Computed values

r2SCAN run on 4H-SiC, doped with 10^17.4 cm⁻³ Al, grown at 1525 °C with anion share 1 finished: log10 of the holes per cm³ = 17.02, supersaturation = -1.55 eV